DFT results

Formula & Symmetry & Case & Method & Calculated highest occupied to lowest unoccupied eigenvalue gap [eV] & net μ$_{spin}$ per cell [Bohr magnetons] & Largest local magnetic moment (spin contribution) [Bohr magnetons] \\
\hline
barium hexafluorostannate & No. 225 & neutral copper in an interstitial position, supercell size: 32 atoms & HSE & 1.468 & 1 & 0.306 \\